Computed values

Task: estimate the hybrid DFT (HSE06) result for KLiTe (space group P4/nmm, no. 129).
Answer: heat of formation -1.2 eV atom⁻¹

Q: What does r²SCAN+U give for MnInAsO6 (space group P312)?
A: The largest local moment is 2.56 μ_B, the magnetisation μ0M is 0.00 T and the energy change from FM to the most stable non-FM ordering is -2 meV per magnetic atom.

Q: What does DFT (r2SCAN) give for the (110) surface of ScNi2B2C (space group P4/mmm) (no spin)?
A: The work function φ is 3.8 eV.

Q: What does DFT (r2SCAN) give for Ra3PbO (space group R-3, no. 148)?
A: The D_calc is 7.29 g cm⁻³, the signed distance to the hull of all other phases (positive above) is 269 meV atom⁻¹, the energy of cohesion is 3.14 eV atom⁻¹ and the DOS at the Fermi level is 0.51 per eV per atom.

Q: What does r²SCAN+U, with HSE06's ε∞ give for FeNbO4 (ferric niobate) (space group C2/m, no. 12)?
A: The low-frequency dielectric constant is 19.

Task: estimate the r²SCAN+rVV10 result for Bi2Nb3Te5 (space group P1).
Answer: shear elastic modulus 16 GPa and modulus of elasticity in tension 41 GPa

Task: estimate the hybrid DFT (HSE06) result for Cs2RbCdGaTe4 (space group P212121).
Answer: heat of formation -1.0 eV atom⁻¹

Q: What does r²SCAN's bands fitted to HSE06's (with spin-orbit coupling) give for Ag6Ge4Si6P12S (space group I-43m, no. 217) (temperature: 900, bands: hse06, carriers: holes, doping: 19)?
A: The bandgap of the input band structure (HSE06 with SOC) is 1.44 eV.